Computed values

Calculations on lonsdaleite (carbon) [P63/mmc, #194] with MACE-MPA-0 (machine-learned potential) yield a GH of 427.4 GPa, a polycrystalline Young's modulus (Hill) of 953.2 GPa, a second-order elastic constant C11 of 1070 GPa, a second-order elastic constant C12 of 177.0 GPa, a second-order elastic constant C13 of 1.77 GPa and a second-order elastic constant C33 of 1216 GPa. In the lab, C (diamond, Fd-3m) shows a shear modulus of 534.3 GPa (Brillouin scattering) and a Young's modulus of 1000 GPa (type IIa).
With GGA-PBEsol, we obtain for Ga2AlNP2 [P3m1] a GH of 47.48 GPa, a polycrystalline Young's modulus (Hill) of 122.6 GPa, a second-order elastic constant C11 of 156.8 GPa, a second-order elastic constant C12 of 66.46 GPa, a second-order elastic constant C13 of 55.89 GPa and a second-order elastic constant C33 of 216.5 GPa.
Calculations on InGaAsP [Pmm2] with GGA-PBE yield a GH of 34.60 GPa and a polycrystalline Young's modulus (Hill) of 86.82 GPa.
With PBE+D3(BJ), we obtain for cubic SnS2 (tin(IV) sulfide) [Fd-3m, #227] a GH of 28.07 GPa, a polycrystalline Young's modulus (Hill) of 68.94 GPa, a second-order elastic constant C11 of 67.76 GPa, a second-order elastic constant C12 of 29.45 GPa and a second-order elastic constant C44 of 36.27 GPa.
With MACE-MPA-0 (machine-learned potential), we obtain for trigonal RuPdTiSi6 [P3m1, #156] a GH of 24.69 GPa, a polycrystalline Young's modulus (Hill) of 68.74 GPa, a second-order elastic constant C11 of 113.7 GPa, a second-order elastic constant C12 of 81.06 GPa, a second-order elastic constant C13 of 103.3 GPa and a second-order elastic constant C33 of 232.7 GPa.
With EAM (force field), we obtain for tetragonal CoNiCu2 [P4mm, #99] a GH of 64.04 GPa, a polycrystalline Young's modulus (Hill) of 166.2 GPa, a second-order elastic constant C11 of 251.8 GPa, a second-order elastic constant C12 of 53.37 GPa, a second-order elastic constant C13 of 111.7 GPa and a second-order elastic constant C33 of 177.6 GPa.
Calculations on Y6ScGaN8 [C2/m] with PET-OMAD-S (machine-learned potential) yield a GH of 99.54 GPa, a polycrystalline Young's modulus (Hill) of 249.3 GPa, a polycrystalline Poisson's ratio ν (Hill average) of 0.252, a polycrystalline longitudinal sound velocity of 7.118 km s⁻¹, a transverse acoustic velocity vT in polycrystalline form of 4.098 km s⁻¹ and a Debye characteristic temperature from elastic data of 571.7 K.
Calculations on Te2MoO9 [P4/mmm] with PET-MAD-S 1.6 (machine-learned potential) yield a GH of 128.9 GPa, a polycrystalline Young's modulus (Hill) of 315.0 GPa, a second-order elastic constant C11 of 555.0 GPa, a second-order elastic constant C12 of 4.93 GPa, a second-order elastic constant C13 of 7.60 GPa and a second-order elastic constant C33 of 550.8 GPa.
With SevenNet-0+D3(BJ) (machine-learned potential), we obtain for monoclinic Li6LaYBi4 [P2/m, #10] a GH of 15.89 GPa and a polycrystalline Young's modulus (Hill) of 42.42 GPa.
Calculations on Li2BiNbO6 [R3] with PET-MAD-S 1.6 (machine-learned potential) yield a GH of 82.44 GPa, a polycrystalline Young's modulus (Hill) of 202.1 GPa, a second-order elastic constant C11 of 218.4 GPa, a second-order elastic constant C12 of 56.69 GPa, a second-order elastic constant C13 of 80.71 GPa and a second-order elastic constant C33 of 235.4 GPa.
Calculations on monoclinic CdHg2Zn5Se8 [Pm, #6] with PET-OMat-S (machine-learned potential) yield a GH of 20.18 GPa, a polycrystalline Young's modulus (Hill) of 53.31 GPa, a polycrystalline Poisson's ratio ν (Hill average) of 0.321, a polycrystalline longitudinal sound velocity of 3.611 km s⁻¹, a transverse acoustic velocity vT in polycrystalline form of 1.855 km s⁻¹ and a Debye characteristic temperature from elastic data of 208.7 K.
With PET-OMAD-S (machine-learned potential), we obtain for rhombohedral W2Rh2C [R-3m, #166] a GH of 125.4 GPa, a polycrystalline Young's modulus (Hill) of 328.2 GPa, a second-order elastic constant C11 of 462.1 GPa, a second-order elastic constant C12 of 189.1 GPa, a second-order elastic constant C13 of 186.7 GPa and a second-order elastic constant C33 of 528.0 GPa.
With GFN1-xTB (tight binding), we obtain for NaAg4Cl5 [C2/m] a GH of 8.51 GPa and a polycrystalline Young's modulus (Hill) of 23.75 GPa.
Calculations on rhombohedral MgZnHf2O6 [R3, #146] with MACE-MPA-0 (machine-learned potential) yield a GH of 53.80 GPa, a polycrystalline Young's modulus (Hill) of 144.0 GPa, a second-order elastic constant C11 of 272.5 GPa, a second-order elastic constant C12 of 132.5 GPa, a second-order elastic constant C13 of 84.17 GPa and a second-order elastic constant C33 of 214.7 GPa.
Calculations on cubic NbCo3 [Pm-3m, #221] (lattice fixed to that of NbZn3) with MACE-MPA-0 (machine-learned potential) yield a GH of 36.13 GPa, a polycrystalline Young's modulus (Hill) of 85.37 GPa, a second-order elastic constant C11 of 74.89 GPa, a second-order elastic constant C12 of 29.54 GPa, a second-order elastic constant C44 of 49.38 GPa and a polycrystalline Poisson's ratio ν (Hill average) of 0.181.
Calculations on ScInN2 [P4/mmm] with SevenNet-l3i5 (machine-learned potential) yield a GH of 96.71 GPa, a polycrystalline Young's modulus (Hill) of 245.4 GPa, a second-order elastic constant C11 of 323.6 GPa, a second-order elastic constant C12 of 106.8 GPa, a second-order elastic constant C13 of 114.2 GPa and a second-order elastic constant C33 of 275.6 GPa.
With GGA-PBE, we obtain for cesium hexaiodostannate(IV) double perovskite (remark: doubtful) a GH of 3.73 GPa, a polycrystalline Young's modulus (Hill) of 10.19 GPa, a second-order elastic constant C11 of 14.18 GPa, a second-order elastic constant C12 of 11.78 GPa, a second-order elastic constant C44 of 7.60 GPa and a polycrystalline Poisson's ratio ν (Hill average) of 0.365.
Calculations on triclinic Na2BiSbO4 [P1, #1] with MACE-MPA-0+D3(BJ) (machine-learned potential) yield a GH of 26.53 GPa, a polycrystalline Young's modulus (Hill) of 67.15 GPa, a highest zone-center phonon frequency of the computed cell of 601.7 cm^-1, an energy measured from that of the C2 ordering with an unlike-pair fraction of 100% of 7.228 meV atom⁻¹, a polycrystalline Poisson's ratio ν (Hill average) of 0.266 and a polycrystalline longitudinal sound velocity of 3.714 km s⁻¹.
Calculations on Hf4Al2CN [P-3m1] with PET-MAD-S 1.6 (machine-learned potential) yield a GH of 116.0 GPa, a polycrystalline Young's modulus (Hill) of 272.9 GPa, a second-order elastic constant C11 of 290.8 GPa, a second-order elastic constant C12 of 51.76 GPa, a second-order elastic constant C13 of 76.61 GPa and a second-order elastic constant C33 of 274.3 GPa.
Calculations on cubic TlCl (thallous chloride) [Fm-3m, #225] with DFT-LDA yield a GH of 8.68 GPa, a polycrystalline Young's modulus (Hill) of 23.68 GPa, a second-order elastic constant C11 of 65.15 GPa, a second-order elastic constant C12 of 10.86 GPa and a second-order elastic constant C44 of 3.02 GPa. In the lab, TlCl (Pm-3m) shows a shear modulus of 9.2 GPa and a Young's modulus of 24 GPa.
Calculations on orthorhombic HgMg2SSe2 [Imm2, #44] with MACE-MPA-0 (machine-learned potential) yield a GH of 16.33 GPa and a polycrystalline Young's modulus (Hill) of 43.76 GPa.
With GGA-PBE, we obtain for rhombohedral Mg2HfSiO6 [R3, #146] (lattice fixed to that of Mg2TiSiO6) a GH of 98.70 GPa, a polycrystalline Young's modulus (Hill) of 252.6 GPa, a second-order elastic constant C11 of 381.0 GPa, a second-order elastic constant C12 of 179.8 GPa and a second-order elastic constant C13 of 97.16 GPa.
Calculations on Ag3AuCl4 [I4/mmm] with GFN1-xTB (tight binding) (remark: doubtful: it relaxed to a cell whose proportions differ from the given one's by over 8%) yield a GH of 6.98 GPa, a polycrystalline Young's modulus (Hill) of 20.23 GPa, a second-order elastic constant C11 of 93.32 GPa, a second-order elastic constant C12 of 48.76 GPa and a second-order elastic constant C13 of 52.95 GPa.
Calculations on cubic lead zirconium oxide with GGA-PBEsol yield a GH of 82.30 GPa, a polycrystalline Young's modulus (Hill) of 212.6 GPa, a second-order elastic constant C11 of 327.4 GPa, a second-order elastic constant C12 of 91.30 GPa and a second-order elastic constant C44 of 64.42 GPa. As measured, PbZrO3 (Pm-3m) has a C11 of 180.3 GPa (cubic perovskite, single crystal, paraelectric phase, softened close to the antiferroelectric transition temperature, Brillouin light scattering) and a C44 of 71.3 GPa (cubic perovskite, single crystal, paraelectric phase, about 151 K above the antiferroelectric transition, Brillouin light scattering).